A freestanding sheet of ordered MnPSe2.5S0.5 was studied in GGA-PBEsol (remark: not the ground state; doubtful: the cell and its end members may not have kept one structure), where its ΔE_mix vs. isostructural 2D MnPSe3 and 2D MnPS3 equals 2.212 meV atom⁻¹.